First-principles data

The band of the bend of OH bonded to Si (mixed with the Si-O stretch of OH bonded to Si; motion of the slab's own bonds; one mode per cell) at the reacting site before the step O-SiMe3* + SiH(NMe2)3 → O-SiH(NMe2)2* + SiMe3(NMe2) (earlier: SiMe3(NMe2) binds at O-H and loses NMe2 as HNMe2) on (101) surface of α-cristobalite SiO2 with 4.9 Q³ silanols/nm² (1.6 nm² supercell) was studied in rev-vdW-DF2 (remark: not checked against measurements), where its infrared intensity (per cell, field normal to the surface) equals 4.7 km/mol.

Within LAK ΔSCF on r²SCAN geometries, an In atom (neighbours O at 2.10, 2.14, 2.17, 2.19, 2.35 and 2.43 Å; nearest metal Ga at 2.87 Å; 2.62 Å from the defect) at interstitial H (charge +1; as a hydroxyl; nearest metals Zn at 2.3 Å, In at 2.6 Å, In at 2.6 Å, In at 2.6 Å and In at 3.0 Å) in amorphous In-Ga-Zn oxide (In:Ga:Zn = 3:1:1) (remark: not checked against measurements; a learned potential made the glass; the structure isn't a minimum in HSE06; includes a lasting rearrangement of the glass; without the cell's charged background, about 0.2 eV higher per unit of positive charge) is found to have a core-level In 3d binding-energy shift (relative to its element's mean in the defect-free film) of 0.72 eV.

Hf0.75Zr0.25O2 with the monoclinic P21/c structure, Gd acceptors on 6.25% of the cation sublattice, O-site vacancies (1.56%) providing charge compensation (0 GPa, Hf23Zr7Gd2O63 quasirandom supercell, single configuration) was studied in LDA, where its mean static permittivity (at fixed strain) equals 17.7, its lowest principal static permittivity (at fixed strain) equals 14.8, its middle principal static permittivity (at fixed strain) equals 18.2 and its highest principal static permittivity (at fixed strain) equals 19.9.

a single Rh adatom at a close-packed step of Nb(110) was studied in transition-state theory on PBEsol (remark: the same calculation in r2SCAN+rVV10 missed its lab check on barriers), where its rate per path of descending the step by a hop (25 °C) equals 2.7e-11 s⁻¹, its rate per path of descending the step by a hop (100 °C) equals 1e-06 s⁻¹, its rate per path of descending the step by a hop (250 °C) equals 0.17 s⁻¹ and its rate per path of descending the step by a hop (400 °C) equals 130 s⁻¹.